Calculated properties

| compound | space group | functional | result |
|---|---|---|---|
| Na₂Ni₃Se₄ | No. 70 | r2SCAN+rVV10 | net spin moment 0.00 Bohr magnetons per atom |
| CaHgO₂ | No. 166 | HSE06 | formation energy -1.77 eV/atom |
| PClF₄ | No. 63 | r2SCAN+D4 | net spin moment 0.00 Bohr magnetons per atom |
| PtIBr | P21/c | r2SCAN+D4 | formation energy -0.23 eV/atom |